Relaxed structures from a DFT study of Mg on In's site at the P core of the 90° Shockley partial in InP (F-43m)

They can include metastable forms and reference structures, such as a clean host or a free molecule. Learned potentials proposed many of the starting structures, and made any amorphous part.

The defect in the dipole's cell (In287MgP288, charge -1), relaxed in r2SCAN:
576
Lattice="20.4103 -20.5032 0.021 22.9027 20.5032 -0.0398 0 0 16.707" pbc="T T T"
P 11.417 -10.661 0.018
P 21.137 -7.262 0.002
P 28.305 -7.267 0.003
In 8.95 -6.365 0.014
In 23.547 -6.398 0.001
In 30.705 -6.423 0.027
P 30.786 -3.867 0.019
P 37.682 -3.928 0.002
P 8.849 -3.809 0.013
P 23.693 -3.838 -0.004
In 3.959 -2.978 0.004
In 18.931 -2.984 -0.003
In 26.102 -2.958 -0.005
P 19.366 -0.451 -0.009
In 1.101 0.427 0.001
In 8.182 0.406 0.033
P 36.874 2.946 -0.002
P 22.078 2.99 -0.01
In 17.381 3.901 -0.004
In 24.499 3.861 -0.01
P 17.444 6.444 0.005
P 24.605 6.419 -0.006
P 31.887 6.362 0.032
In 19.835 7.282 -0.004
In 27.029 7.261 0.001
In 34.306 7.256 -0.008
P 12.647 9.79 -0.011
P 19.842 9.833 0.004
P 27.055 9.824 -0.007
In 15.039 10.634 0.036
In 22.237 10.694 -0.009
In 29.475 10.684 0.006
P 29.439 13.248 -0.017
P 22.18 13.252 -0.015
In 17.383 14.03 -0.003
In 24.585 14.104 -0.022
In 19.626 17.497 -0.032
P 3.527 -0.441 0.065
In 31.902 3.775 0.144
P 14.998 13.181 0.097
In 14.547 0.594 0.195
In 33.181 -3.032 0.296
P 33.889 -0.582 0.921
In 12.056 0.595 1.461
P 35.986 -0.63 1.717
P 12.753 -3.715 1.926
In 12.672 -6.294 2.028
P 30.133 -0.532 2.014
In 25.396 0.44 1.994
In 40.834 0.448 2.039
P 11.426 3.038 2.012
In 6.754 3.896 2.03
In 13.789 3.942 2.046
In 9.065 7.281 2.029
In 23.217 17.512 2.047
P 22.832 20.058 2.044
P 17.62 -17.505 2.086
In 20.029 -16.649 2.092
P 19.911 -14.094 2.09
P 27.082 -14.061 2.066
In 15.035 -13.253 2.095
In 22.317 -13.242 2.09
P 15.041 -10.674 2.091
P 22.284 -10.685 2.087
P 29.449 -10.681 2.078
In 31.858 -9.895 2.09
In 10.216 -9.76 2.113
In 17.467 -9.818 2.093
In 24.684 -9.823 2.088
P 31.841 -7.36 2.098
P 17.519 -7.252 2.098
P 24.718 -7.27 2.087
P 10.231 -7.172 2.1
In 19.946 -6.401 2.092
In 27.119 -6.425 2.087
P 27.22 -3.874 2.077
P 5.219 -3.815 2.104
P 20.099 -3.842 2.097
In 36.488 -3.135 2.101
In 22.525 -2.966 2.081
In 29.607 -3.017 2.092
In 7.643 -2.913 2.139
In 15.28 -2.926 2.058
P 15.909 -0.44 2.116
P 22.949 -0.427 2.059
In 4.779 0.43 2.129
In 18.282 0.426 2.108
P 4.39 2.977 2.068
P 18.511 2.983 2.083
P 25.721 2.99 2.063
In 35.51 3.746 2.077
In 28.187 3.812 2.072
In 20.906 3.853 2.084
P 35.522 6.343 2.064
P 21.009 6.411 2.086
P 28.252 6.386 2.081
P 13.842 6.475 2.082
In 30.687 7.236 2.129
In 16.247 7.265 2.094
In 23.411 7.278 2.084
P 16.244 9.809 2.117
P 23.438 9.839 2.082
P 30.708 9.822 2.093
In 18.634 10.665 2.094
In 25.85 10.696 2.08
P 18.58 13.216 2.095
P 25.81 13.259 2.07
In 20.965 14.089 2.075
In 28.226 14.128 2.075
P 20.83 16.644 2.056
In 34.214 -6.512 2.229
P 33.079 2.852 2.226
P 7.233 -0.375 2.251
P 34.137 -3.98 2.426
Mg 32.378 0.426 2.698
P 12.32 -0.417 3.853
In 28.868 0.398 4.001
In 37.042 0.427 3.962
P 13.861 -7.178 4.15
In 11.643 -2.882 4.087
P 26.459 -0.441 4.127
P 39.541 -0.432 4.052
In 1.127 0.433 4.148
P 14.926 2.973 4.12
P 36.841 2.977 4.136
P 7.875 3.105 4.14
In 39.275 3.836 4.125
In 10.267 3.938 4.111
P 10.257 6.48 4.119
P 24.432 16.649 4.139
In 19.623 17.534 4.129
P 21.225 -17.519 4.178
In 23.625 -16.661 4.181
P 16.276 -14.103 4.177
P 23.506 -14.107 4.178
In 25.901 -13.252 4.172
In 18.694 -13.248 4.177
P 11.422 -10.673 4.193
P 18.677 -10.686 4.176
P 25.854 -10.701 4.174
In 28.251 -9.871 4.17
In 13.834 -9.763 4.17
In 21.09 -9.831 4.176
P 21.14 -7.272 4.175
P 28.249 -7.333 4.177
In 30.66 -6.58 4.192
In 16.311 -6.362 4.182
In 23.545 -6.402 4.172
In 9.029 -6.234 4.192
P 30.627 -4.064 4.169
P 37.692 -3.9 4.199
P 16.432 -3.799 4.189
P 23.686 -3.847 4.168
P 9.064 -3.628 4.197
In 3.933 -2.99 4.182
In 18.9 -2.964 4.179
In 26.093 -2.982 4.159
P 3.532 -0.447 4.172
P 19.366 -0.433 4.236
In 14.717 0.401 4.193
In 21.798 0.436 4.177
P 29.384 2.932 4.176
P 22.095 2.988 4.166
In 17.315 3.831 4.163
In 24.517 3.852 4.153
P 31.887 6.347 4.239
P 17.41 6.39 4.18
P 24.622 6.417 4.164
In 19.806 7.25 4.173
In 34.311 7.24 4.157
In 12.654 7.289 4.169
In 27.045 7.275 4.164
P 12.64 9.827 4.176
P 19.828 9.806 4.177
P 27.083 9.847 4.163
In 15.048 10.62 4.211
In 22.223 10.677 4.17
In 29.504 10.732 4.172
P 22.171 13.235 4.162
P 29.508 13.315 4.157
In 17.386 14.05 4.188
In 24.573 14.093 4.155
In 31.894 3.754 4.283
P 15.02 13.157 4.263
In 8.358 0.586 4.38
In 32.896 -3.071 4.513
P 32.213 -0.605 5.154
In 10.843 0.588 5.65
P 30.138 -0.643 5.97
P 36.108 -0.496 6.13
In 40.804 0.432 6.138
In 29.571 -3.132 6.248
In 25.373 0.455 6.241
P 11.432 3.036 6.175
In 20.897 3.839 6.249
In 28.154 3.84 6.231
In 13.823 3.857 6.222
P 13.836 6.413 6.239
P 35.556 6.402 6.249
In 9.066 7.275 6.221
In 23.409 7.265 6.25
P 25.801 13.241 6.241
In 20.966 14.096 6.246
In 28.215 14.105 6.238
P 20.825 16.655 6.22
In 23.213 17.523 6.224
P 22.839 20.073 6.19
P 17.596 -17.516 6.256
In 20.013 -16.663 6.264
P 19.901 -14.104 6.268
P 27.082 -14.067 6.274
In 22.309 -13.252 6.267
In 15.067 -13.224 6.264
P 15.052 -10.655 6.254
P 22.276 -10.694 6.267
P 29.449 -10.682 6.262
In 31.853 -9.876 6.29
In 10.217 -9.765 6.279
In 17.478 -9.814 6.262
In 24.675 -9.832 6.259
P 17.529 -7.254 6.256
P 24.703 -7.279 6.264
P 31.843 -7.339 6.302
P 10.23 -7.177 6.277
In 27.106 -6.453 6.266
In 19.954 -6.403 6.261
In 12.67 -6.297 6.262
P 27.178 -3.903 6.265
P 5.198 -3.845 6.261
P 20.106 -3.848 6.256
P 12.741 -3.713 6.269
In 22.531 -2.976 6.258
In 36.492 -3.042 6.271
In 7.609 -2.92 6.262
In 15.248 -2.911 6.3
P 6.988 -0.433 6.314
P 22.96 -0.438 6.262
In 4.619 0.424 6.295
In 18.124 0.432 6.308
P 4.38 2.982 6.256
P 18.489 2.978 6.256
P 25.704 3.001 6.252
In 35.632 3.835 6.272
In 6.755 3.886 6.256
P 21.003 6.401 6.258
P 28.24 6.406 6.26
In 16.231 7.247 6.27
In 30.671 7.26 6.298
P 16.24 9.796 6.297
P 23.434 9.826 6.255
P 30.702 9.838 6.268
In 18.632 10.65 6.265
In 25.847 10.68 6.25
P 18.588 13.201 6.265
In 34.233 -6.524 6.369
P 15.662 -0.375 6.417
P 33.221 2.931 6.426
P 34.181 -3.987 6.482
In 33.811 0.435 6.832
P 10.572 -0.435 8.027
In 29.132 0.42 8.191
In 37.349 0.403 8.16
In 25.894 -13.202 8.346
P 25.873 -10.653 8.35
In 13.841 -9.8 8.35
In 28.278 -9.82 8.347
P 13.893 -7.229 8.326
In 16.334 -6.395 8.349
P 37.685 -3.928 8.348
P 16.485 -3.841 8.345
In 26.1 -2.96 8.347
In 11.268 -2.903 8.259
P 19.368 -0.451 8.345
P 39.739 -0.453 8.275
P 26.639 -0.434 8.267
In 21.774 0.44 8.329
P 36.877 2.937 8.343
P 7.933 2.981 8.322
P 22.08 2.989 8.342
P 29.396 2.967 8.313
P 15.005 3.107 8.335
In 10.293 3.893 8.274
In 17.381 3.901 8.348
In 24.501 3.861 8.337
In 39.287 3.851 8.321
P 10.255 6.439 8.301
P 24.604 6.418 8.346
In 12.657 7.248 8.326
In 34.307 7.248 8.341
In 19.835 7.282 8.348
In 27.028 7.259 8.349
P 12.648 9.789 8.341
P 27.055 9.823 8.345
In 22.237 10.694 8.343
P 29.438 13.247 8.337
P 22.18 13.251 8.336
In 17.386 14.028 8.349
In 24.584 14.104 8.33
P 24.45 16.661 8.311
In 19.63 17.494 8.318
P 21.215 -17.521 8.354
In 23.612 -16.659 8.359
P 16.278 -14.091 8.358
P 23.51 -14.099 8.356
In 18.698 -13.239 8.358
P 11.416 -10.668 8.373
P 18.674 -10.676 8.356
In 21.089 -9.823 8.355
P 21.136 -7.263 8.356
P 28.303 -7.266 8.356
In 8.949 -6.365 8.368
In 23.546 -6.399 8.355
In 30.704 -6.431 8.38
P 30.781 -3.868 8.369
P 8.848 -3.81 8.366
P 23.692 -3.838 8.352
In 3.958 -2.978 8.357
In 18.931 -2.985 8.351
P 3.527 -0.441 8.417
In 1.101 0.426 8.351
In 8.182 0.406 8.386
P 17.443 6.444 8.358
P 31.884 6.357 8.389
P 19.841 9.833 8.356
In 15.041 10.627 8.387
In 29.474 10.683 8.358
P 15.002 13.174 8.443
In 14.547 0.594 8.548
In 31.873 3.774 8.455
In 33.186 -3.088 8.642
P 33.936 -0.619 9.27
In 12.056 0.595 9.813
P 36.011 -0.631 10.098
P 12.752 -3.717 10.28
In 25.391 0.444 10.348
P 17.623 -17.506 10.439
In 20.032 -16.648 10.445
P 19.912 -14.094 10.444
P 27.083 -14.061 10.419
In 15.027 -13.268 10.449
In 22.318 -13.241 10.443
P 15.035 -10.687 10.445
P 22.286 -10.684 10.441
P 29.449 -10.681 10.431
In 31.859 -9.9 10.443
In 17.462 -9.824 10.447
In 24.686 -9.821 10.442
P 24.721 -7.266 10.44
In 19.943 -6.404 10.446
In 27.123 -6.42 10.44
In 12.671 -6.296 10.382
P 27.228 -3.863 10.432
In 22.524 -2.967 10.436
In 15.28 -2.927 10.411
P 30.05 -0.498 10.368
P 22.948 -0.427 10.414
In 40.843 0.448 10.387
P 4.39 2.977 10.422
P 11.427 3.038 10.365
P 18.512 2.983 10.436
P 25.715 2.992 10.417
In 35.54 3.716 10.43
In 28.174 3.818 10.426
In 6.754 3.895 10.383
In 13.789 3.941 10.4
In 20.906 3.853 10.436
P 35.506 6.317 10.419
P 21.008 6.411 10.439
P 28.247 6.388 10.435
P 13.842 6.475 10.435
In 9.066 7.28 10.383
In 16.247 7.263 10.447
In 23.41 7.278 10.437
P 23.437 9.839 10.434
P 30.706 9.82 10.447
In 18.635 10.663 10.447
In 25.849 10.695 10.433
P 18.581 13.215 10.447
P 25.809 13.258 10.423
In 20.967 14.086 10.428
In 28.225 14.128 10.427
P 20.832 16.642 10.408
In 23.219 17.51 10.4
P 22.837 20.057 10.396
In 10.215 -9.763 10.467
P 31.844 -7.363 10.451
P 17.516 -7.257 10.452
P 10.23 -7.175 10.454
P 5.218 -3.815 10.457
P 20.098 -3.843 10.451
In 36.511 -3.145 10.457
In 29.627 -3.039 10.454
In 7.642 -2.913 10.492
P 15.908 -0.44 10.469
In 4.779 0.43 10.482
In 18.282 0.426 10.46
In 30.681 7.235 10.482
P 16.245 9.808 10.471
In 34.224 -6.538 10.58
P 7.233 -0.375 10.604
P 33.031 2.882 10.602
P 34.162 -4.002 10.768
In 32.355 0.41 11.018
P 12.32 -0.417 12.206
In 37.084 0.427 12.342
In 11.643 -2.882 12.439
P 39.566 -0.437 12.406
In 28.839 0.423 12.408
P 21.226 -17.518 12.532
In 23.626 -16.661 12.535
P 16.275 -14.104 12.531
P 23.507 -14.106 12.531
In 25.902 -13.251 12.525
In 18.695 -13.247 12.531
P 11.42 -10.679 12.546
P 18.677 -10.686 12.53
P 25.854 -10.699 12.528
In 28.252 -9.871 12.524
In 13.832 -9.767 12.524
In 21.091 -9.831 12.529
P 21.141 -7.272 12.528
P 28.249 -7.33 12.531
P 13.859 -7.182 12.503
In 30.662 -6.591 12.546
In 16.31 -6.364 12.535
In 23.546 -6.401 12.527
In 9.028 -6.235 12.545
P 30.641 -4.07 12.527
P 16.43 -3.8 12.543
P 23.688 -3.846 12.522
In 3.933 -2.99 12.536
In 18.898 -2.964 12.532
In 26.096 -2.985 12.52
P 3.534 -0.447 12.526
P 26.449 -0.439 12.487
In 1.129 0.433 12.501
In 14.717 0.401 12.546
In 21.794 0.437 12.532
P 29.363 2.945 12.54
P 14.926 2.973 12.473
P 22.093 2.989 12.52
P 36.849 2.971 12.499
P 7.875 3.105 12.494
In 17.315 3.831 12.516
In 39.285 3.838 12.481
In 10.267 3.938 12.464
In 24.514 3.855 12.511
P 17.41 6.39 12.535
P 24.62 6.419 12.518
P 10.257 6.479 12.473
In 19.806 7.249 12.526
In 34.309 7.234 12.516
In 12.655 7.287 12.523
In 27.042 7.275 12.522
P 12.641 9.826 12.53
P 19.827 9.806 12.531
P 27.081 9.847 12.517
In 22.223 10.677 12.524
In 29.502 10.733 12.526
P 22.171 13.235 12.516
P 29.507 13.316 12.509
In 17.39 14.044 12.543
In 24.573 14.092 12.509
P 24.432 16.648 12.493
In 19.632 17.527 12.486
P 37.7 -3.905 12.561
P 9.063 -3.628 12.55
P 19.363 -0.433 12.589
P 31.881 6.349 12.594
In 15.05 10.616 12.567
P 15.023 13.153 12.623
In 8.357 0.586 12.734
In 31.86 3.765 12.695
In 32.927 -3.122 12.852
P 32.255 -0.635 13.491
In 10.843 0.588 14.003
P 30.179 -0.63 14.321
P 36.122 -0.499 14.48
In 40.814 0.434 14.498
P 11.432 3.036 14.528
P 22.846 20.073 14.544
P 17.598 -17.515 14.613
In 20.015 -16.661 14.618
P 19.903 -14.103 14.621
P 27.082 -14.067 14.627
In 22.311 -13.251 14.62
In 15.068 -13.224 14.621
P 15.052 -10.655 14.608
P 22.278 -10.692 14.62
P 29.45 -10.682 14.615
In 31.854 -9.877 14.644
In 10.217 -9.764 14.632
In 17.478 -9.814 14.616
In 24.677 -9.828 14.613
P 17.529 -7.254 14.609
P 24.708 -7.275 14.618
P 10.23 -7.176 14.629
In 19.954 -6.403 14.615
In 27.112 -6.447 14.622
In 12.67 -6.297 14.615
P 27.193 -3.895 14.62
P 5.198 -3.845 14.614
P 20.105 -3.848 14.608
P 12.74 -3.713 14.621
In 29.591 -3.125 14.607
In 22.53 -2.975 14.612
In 36.496 -3.044 14.631
In 7.609 -2.92 14.616
P 22.955 -0.438 14.616
In 4.619 0.424 14.649
In 25.365 0.458 14.606
P 4.38 2.982 14.61
P 18.488 2.978 14.609
P 25.699 3.003 14.609
In 20.896 3.84 14.604
In 28.148 3.842 14.615
In 35.631 3.835 14.633
In 6.755 3.886 14.61
In 13.823 3.857 14.576
P 13.836 6.413 14.593
P 21.003 6.401 14.612
P 28.239 6.408 14.617
P 35.555 6.402 14.606
In 16.231 7.247 14.625
In 9.067 7.275 14.574
In 23.408 7.265 14.606
P 23.434 9.827 14.609
P 30.701 9.842 14.62
In 18.633 10.648 14.62
In 25.847 10.68 14.605
P 18.589 13.199 14.622
P 25.801 13.241 14.595
In 20.967 14.095 14.602
In 28.215 14.105 14.592
P 20.827 16.654 14.58
In 23.215 17.523 14.579
P 31.844 -7.34 14.657
In 34.233 -6.521 14.726
In 15.247 -2.91 14.653
P 6.988 -0.433 14.668
In 18.122 0.432 14.662
In 30.669 7.265 14.66
P 16.239 9.796 14.655
P 15.66 -0.374 14.77
P 33.219 2.929 14.787
P 34.182 -3.984 14.853
In 33.841 0.443 15.211
P 10.572 -0.434 16.381
In 37.351 0.41 16.518
In 11.268 -2.902 16.612
P 39.74 -0.451 16.629
P 26.643 -0.434 16.616
In 29.149 0.406 16.609
In 10.294 3.893 16.628
P 21.215 -17.521 16.709
In 23.612 -16.659 16.713
P 16.281 -14.087 16.712
P 23.51 -14.099 16.709
In 18.7 -13.237 16.711
In 25.894 -13.202 16.699
P 18.676 -10.675 16.71
P 25.873 -10.653 16.703
In 13.843 -9.795 16.703
In 21.09 -9.822 16.708
In 28.278 -9.819 16.7
P 13.894 -7.225 16.679
In 16.335 -6.393 16.702
P 16.485 -3.839 16.698
In 21.772 0.441 16.684
P 7.933 2.982 16.675
P 29.414 2.961 16.671
P 15.004 3.107 16.689
In 39.282 3.854 16.675
P 10.255 6.44 16.655
In 12.657 7.249 16.68
P 24.45 16.661 16.667
